Computed values

Within PBE0-D3(BJ)/SMD//B3LYP-D4, the aqueous cleavage of the In-As bond of In(OH)2(H2O)-AsH2 (a cluster model of InAs) by water (4 further explicit waters, in pure water, hydrolysis) (remark: this method missed its lab check; includes the metal's uptake of water; the metal may hold too few waters) is found to have a G(reactant complex) − G(separated reactants) at 25 °C of -18.3 kJ mol⁻¹, a free energy of activation for step 1 (hydrogen transfer) relative to the separate reactants at 25 °C of 74.5 kJ mol⁻¹, a G_rel of the intermediate (bond retained, no new ligand but H₂O on the metal, T = 25 °C, isolated reactants as zero) of 41.2 kJ mol⁻¹ and a ΔG(separated reactants → product complex) at 25 °C of 49.2 kJ mol⁻¹.

Within ωB97M-V/C-PCM//B3LYP-D4, the aqueous cleavage of the Si-Si bond of SiF-Si at a corner of a ten-atom cage cut from silicon and capped with H, as on a (111) face (a cluster model of silicon) by water (helped by NH3) (3 further explicit waters, etchant at 1 mol/L, associative path) (remark: this method missed its lab check) is found to have a G(reactant complex) − G(separated reactants) at 25 °C of 39.2 kJ mol⁻¹, a relative Gibbs energy of TS1 (Si-O bond forming and H transfer, 25 °C, separated reactants taken as zero) of 54.1 kJ mol⁻¹, a Gibbs free energy of the first intermediate (adduct) relative to the separated reactants at 25 °C of 22.0 kJ mol⁻¹, a Gibbs free energy of the second intermediate (bond cleaved, new group on the central atom) relative to the separated reactants at 25 °C of 34.9 kJ mol⁻¹, a Gibbs free energy of TS3 (H transfer) relative to the separated reactants at 25 °C of 54.8 kJ mol⁻¹ and a ΔG(separated reactants → product complex) at 25 °C of -55.2 kJ mol⁻¹.